Computed values

Compound; System; Theory; Remark; O 1s BE shift vs. the same atom without the defect [eV]; Initial-state contribution to the O 1s core-level shift relative to the same atom without the defect [eV]; Final-state term of ΔEB(O 1s) relative to the same atom in the defect-free model [eV]
(100)-oriented orthorhombic Hf₀.₅Zr₀.₅O₂ on amorphous SiO₂; "O atom (bonded to 1 Si at 1.61 Å, 1 Hf at 2.17 Å and 1 Zr at 2.35 Å; 4.1 Å from the defect's centre; 0.1 Å into the amorphous SiO2 from the interface) at an O vacancy (charge +2; 3.0 Å into the orthorhombic Hf0.5Zr0.5O2 from the interface) in a stack"; PBEsol ΔSCF on HSE06 geometries; "atoms' shifts narrowly missed their lab check; one small model of the interface; the alloy is an ordered stand-in"; 1.23; 1.35; -0.12